| compound | space group | method | bulk modulus B [GPa] | experimental value |
|---|---|---|---|---|
| Na5Ba2Te2 | P4/nmm | r2SCAN | 14 | - |
| La3ThSi8 | P6/mmm | r2SCAN | 89 | - |
| LaSbSiO6 | P-6c2 | r2SCAN | 165 | - |
| Os3Te2Se4 | Pbca | r2SCAN+rVV10 | 161 | - |
| Ba2SnSbO6 | Fm-3m | r2SCAN | 147 | - |
| IrGe | P63/mmc | r2SCAN | 206 | - |
| β-PdBi2 | - | r2SCAN+rVV10 | 62 | - |
| SrLa2Si6ON10 | P4bm | r2SCAN | 148 | - |
| GaAsSe | R-3m | r2SCAN+rVV10 | 29 | - |
| ScW3C | P4/mmm | r2SCAN | 255 | - |
| AgZn2BO4 | I-42m | r2SCAN | 165 | - |
| MnPtGe | Pnma | r2SCAN | 138 | - |
| LiRu7Rh4 | P-6m2 | r2SCAN | 242 | - |
| NaLiBrCl | R3m | r2SCAN | 19 | - |
| ordered Mg0.25Cd0.75Se | P-43m | r2SCAN | 51 | - |
| BaZr4(PO4)6 | R-3 | r2SCAN | 61 | - |
| GeSi5 | I-4m2 | r2SCAN+rVV10 | 95 | - |
| LiBe2GaSe4 | I-4 | r2SCAN+rVV10 | 63 | - |
| beta-strontium disilicide | I41/amd | r2SCAN | 58 | SrSi2 (SrSi2 type, P4332): bulk modulus = 50.3 GPa |
| Be2Si8C9 | P3m1 | r2SCAN | 216 | - |
| 1T-lithium vanadium disulfide | - | r2SCAN | 62 | - |
| molybdenum trioxide (MoO3) | R3m | r2SCAN+rVV10 | 123 | - |
| Cu2TiSe3 | C222 | r2SCAN+rVV10 | 29 | - |
| Cs2RbAsTe3 | C2/c | r2SCAN+rVV10 | 13 | - |
| V2MoSe | P4/nmm | r2SCAN | 73 | - |
| LiCu3Ti2O6 | P63/mcm | r2SCAN+U | 118 | - |
| Ag4CuI5 | C2/m | r2SCAN+rVV10 | 20 | - |
| ScTiSbO6 | P312 | r2SCAN | 180 | - |
| Hf2TaRe3 | P4332 | r2SCAN | 246 | - |
| CuCdO2 | P4/mmm | r2SCAN+U | 154 | - |
| ThScRu4 | F-43m | r2SCAN | 183 | - |
| CoAl4 | Cmmm | r2SCAN | 118 | - |